Simulation summary

Compound & Case & Method & Remark & Result \\
\hline
clean TiN(100) & surface Ti atom (bonded to 5 N, and to O of the adsorbate; 0.1 Å above the adsorbate-free surface's top heavy atom; one of 2 alike) beside the adsorbed product of the step MoO2Cl* → MoO2* + Cl* (earlier: MoO2Cl2 dissociates at its bond to Cl), adsorbed at a surface density of 0.86 × 10¹⁴ per cm² & r2SCAN ΔSCF on r2SCAN+rVV10 geometries & its lab check passed, but had no case like this; its calibration, in a metal, may not carry over; the product may have lower forms & core-level Ti 2p3/2 binding energy (from the Fermi level, calibrated to one measured line) 455.20 eV \\
NiF$_2$(110) slab & reaction Ni(CH3)* + F* + CH4(g) → Ni(CH3)2* + HF(g) at a top Ni atom (originally bonded to 5 F), in-plane supercell area: 1.20 nm2 & rev-vdW-DF2//r2SCAN+rVV10 & not checked against measurements; includes a rearrangement of the surface & reaction energy of the ligand's uptake 1.01 eV \\